At the r²SCAN+rVV10 level, a (10-17)-oriented CsZrTe2 surface [R-3m] shows a surface energy of 0.42 J/m².